compound  symmetry  case  functional  result
NbMoS4  P-6m2  Bi at the Mo position, 1 out of 4  PBE+D3(BJ)  a-axis length 3.328 Å; lattice constant c 11.82 Å; ⟨d⟩ from the doped site to its 6 NNs 2.650 Å; change in average atomic volume 5.447 %
CdAl2SnSb4  Cm  -  DFT-PBEsol  a-axis length 14.84 Å; length of lattice vector b 4.478 Å; lattice constant c 7.740 Å; mass per unit volume 5.061 g/cm³; ⟨dNN⟩ 2.697 Å; angle β between the conventional lattice vectors a and c 99.93 degrees
WMoS3Te  P3m1  under +3% of biaxial strain in the (0001) plane (on the ordered crystal's own axes)  PBE+D3(BJ)  a-axis length 3.327 Å; lattice constant c 12.40 Å
AgTa2Sb3  P-4m2  Mg substituting for Ag, 1 in 4  DFT-PBEsol  a-axis length 3.835 Å; lattice constant c 8.329 Å; ⟨d⟩ from the doped site to its 8 NNs 2.827 Å; change in average atomic volume 0.297 %
Ga2AlN3  Immm  -  DFT-PBEsol  a-axis length 2.947 Å; length of lattice vector b 4.166 Å; lattice constant c 8.844 Å
indium antimonide (InSb)  -  (110) film, slab thickness of about 12 Å  DFT-PBEsol  a-axis length 4.612 Å; length of lattice vector b 6.523 Å; ⟨dNN⟩ 2.813 Å; thickness between the outermost atoms 9.773 Å
InAlN2  P3m1  O substituting for N (site 2 of 6), 1 in 18  DFT-PBEsol  a-axis length 3.307 Å; lattice constant c 16.47 Å; ⟨d⟩ from the doped site to its 4 NNs 2.050 Å; change in average atomic volume 0.662 %
GeSi3C3Sn  P3m1  Pb substituting for Ge, 1 in 4  DFT (LDA)  a-axis length 3.297 Å; lattice constant c 11.79 Å; ⟨d⟩ from the doped site to its 4 NNs 2.717 Å; change in average atomic volume 0.804 %